Simulation summary

## ZrSiO<sub>4</sub>, (110) slab, thickness of about 9 Å, with substitution of the outermost O by Se
LDA results
ionization potential (IP): 5.58 eV

## K<sub>2</sub>Au<sub>2</sub>GeSe<sub>4</sub>(001) (Fddd), t<sub>film</sub> = 11.8 Å
r2SCAN results
ionization potential (IP): 5.16 eV

## aluminum gallium selenide (AlGa<sub>5</sub>Se<sub>6</sub>), neutral Se on the Ga site (Se<sub>Ga</sub>) (site 3 of 3) in a sheet, calculated in a cell of 36 atoms
vdW-DF-cx results
remark: doubtful
ionization potential (IP): 5.21 eV

## hexagonal CdSe(10-10), t<sub>film</sub> = 3.7 Å
PBE+D3(BJ) results
ionization potential (IP): 5.60 eV
expt.: CdSe (wurtzite, P63mc): ionisation energy 6.5 eV

## In<sub>2</sub>NP(11-20) (P3m1), t<sub>film</sub> = 7.8 Å
LDA results
ionization potential (IP): 5.49 eV

## InAlN2 (P3m1), (11-20) surface, 10.0 Å film
HSE06@PBE results
ionization potential (IP): 6.04 eV

## cadmium oxide (CdO) (F-43m), (110) facet, t<sub>film</sub> = 10.8 Å
PBE+D3 results
ionization potential (IP): 5.71 eV

## CdCl2 (R-3m), sheet, 1 layer
rev-vdW-DF2 results
ionization potential (IP): 8.13 eV